Calculated properties

[HSE06 on r2SCAN geometries] amorphous InGaZnO4 quenched at 270 K/ps, O vacancy holding one H (charge 0; as H on metal; the missing O was bonded to 2 In, 1 Ga and 1 Zn; nearest metals Ga at 1.8 Å, Zn at 1.8 Å, In at 2.3 Å, In at 3.5 Å and In at 3.6 Å) (remark: not checked against measurements; a learned potential made the glass; this form is never the stable one in HSE06): standard deviation of the whole ESR pattern from In, Ga and H hyperfine splittings = 503.4 mT, standard deviation of the whole ESR pattern from In, Ga and H hyperfine splittings (without the nucleus that adds most) = 31.5 mT, participation ratio of the spin (as a share of a cell of about 170 atoms) = 0.030
[HSE06-D3(BJ)//r2SCAN+rVV10 with a ωB97M-V cluster correction] otherwise H-terminated Si(110), reaction In(CH3)3(g) → In(CH3)2* + CH3* (dissociative adsorption) at two bonded surface atoms (bare Si and bare Si), 1.25 nm² supercell (remark: not checked against measurements): adsorption energy before reaction (negative if bound) = -0.87 eV, reaction energy (from the separated reactants to the product) = -3.29 eV
[r2SCAN] non-crystalline In–Ga–Zn oxide with [In]:[Ga]:[Zn] = 5:1:6, O atom (bonded to 2 In and 2 Zn; 2.80 Å from the defect) at an O vacancy holding one H (charge -1; as H on metal; the missing O was bonded to 1 In and 3 Zn; nearest metals Zn at 1.6 Å, Zn at 1.8 Å, In at 2.0 Å, Zn at 2.2 Å and Zn at 3.1 Å) (remark: not checked against measurements; a learned potential made the glass; it may ionize in a larger cell; metals trap two of the electrons, and in HSE06 such forms are almost never as stable as charge +1; without the cell's charged background, about 0.2 eV higher per unit of positive charge; with the core hole its sign may differ): initial-state O 1s binding-energy shift (relative to its element's mean in the defect-free film) = 0.05 eV, initial-state O 1s binding-energy shift (relative to the same atom without the defect) = 0.41 eV
[HSE06-D3(BJ)//r2SCAN+rVV10] amorphous SiO2 with 4.1 OH per nm², etch step (*O)2Si(OH)2 + HF(g) → (*O)SiF(OH)2 + *OH (HF breaking the Si-O back bond, with a neighbouring group of the surface as the proton's relay), at a site where one Si atom starts bonded to O at 1.60, O at 1.63, O at 1.64, O at 1.64 Å, 1.45 nm² cell (remark: not checked against measurements; one patch of a glass that a learned potential made; one site of one small amorphous model; the surface is metastable, as it has a lower form): adsorption energy before reaction (negative if bound) = -0.56 eV, reaction energy (from the separated reactants to the product) = -0.50 eV, reaction energy (from the separated reactants to the product, at the best site found) = -0.73 eV
[HSE06 on r2SCAN geometries] amorphous In-Ga-Zn oxide (In:Ga:Zn = 1:3:2), O atom (bonded to 2 Ga and 1 Zn; 2.64 Å from the defect) at an O vacancy holding one H (charge -1; as H on metal; the missing O was bonded to 3 Ga; nearest metals Ga at 1.4 Å, In at 2.1 Å, Zn at 2.4 Å, Ga at 3.3 Å and Ga at 3.4 Å) (remark: such values missed their lab check; a learned potential made the glass; metals trap two of the electrons, and in HSE06 such forms are almost never as stable as charge +1): quadrupole coupling C_Q of ¹⁷O = 4.98 MHz
[transition-state theory on r2SCAN+rVV10] clean ruthenium (0001) surface, reaction HfI4 → HfI3* + I* at a full inhibitor layer of butanethiol (bound by BuSH → C4H9S* + ½ H2; 5.7 per nm²), less one molecule per cell,, 1.57 nm² supercell, gas pressure 10 Pa (remark: not checked against measurements; from a constrained structure, not a true saddle; the top may be a constrained point on the way into the layer; with estimated vibrations): log10 of the prefactor of the reaction from the adsorbed state in s⁻¹ (250 °C) = 12.7, log10 of the rate constant of the reaction from the adsorbed state in s⁻¹ (250 °C) = -12.7
[rev-vdW-DF2] CH2CH(ads) → CH2(ads) + CH(ads) on Co(0001) (remark: not checked against measurements): reaction energy (each species adsorbed separately) = 0.07 eV
[r2SCAN with HSE06 band edges] disilicon dinitride oxide (Cmc2_1, No. 36), P on the O site (remark: an unsure finite-size correction; the carriers may be the host's own; a charge may not be stable; the host's gap may be too narrow; this method missed its lab check): transition level above valence band (+3/+2) = 0.39 eV, transition level below conduction band (+3/+2) = 6.23 eV